DFT results

## HfCuSi₂ (P4/nmm)
r²SCAN results
density: 8.22 g/cm³
energy above competing phases: 8 meV/atom
cohesive energy: 5.37 eV/atom
states at Fermi level: 0.34 per eV per atom